Calculations on the gas-phase reaction BCl2(OEt) → BCl2 + OEt with PBE0-D3(BJ) yield a d(B-O) to the leaving ligand in the reactant of 1.330 Å, a total Wiberg-Mayer bond order to the leaving ligand of 1.21, a relaxed force constant of the breaking bond of 694 N/m, a Bader charge of the leaving ligand in the reactant of -0.76 e and an electronic dissociation energy to frozen fragments of 577 kJ mol⁻¹. With PBE0-D3(BJ), we obtain for the gas-phase reaction BBr3(OH2) → BBr3 + H2O a d(B-O) to the leaving ligand in the reactant of 1.629 Å, a total Wiberg-Mayer bond order to the leaving ligand of 0.59, a relaxed force constant of the breaking bond of 119 N/m, a Bader charge of the leaving ligand in the reactant of 0.03 e and an electronic dissociation energy to frozen fragments of 115 kJ mol⁻¹. With PBE0-D3(BJ), we obtain for the gas-phase reaction BMe2(OSiMe3) → BMe2 + OSiMe3 a d(B-O) to the leaving ligand in the reactant of 1.359 Å, a total Wiberg-Mayer bond order to the leaving ligand of 1.20, a relaxed force constant of the breaking bond of 615 N/m, a Bader charge of the leaving ligand in the reactant of -0.79 e and an electronic dissociation energy to frozen fragments of 626 kJ mol⁻¹. Calculations on the gas-phase reaction BMe2(acac) → BMe2 + acac (acac: acetylacetonato) with PBE0-D3(BJ) yield a d(B-O) to the leaving ligand in the reactant of 1.551 Å, a total Wiberg-Mayer bond order to the leaving ligand of 1.39, a Bader charge of the leaving ligand in the reactant of -0.79 e and an electronic dissociation energy to frozen fragments of 618 kJ mol⁻¹.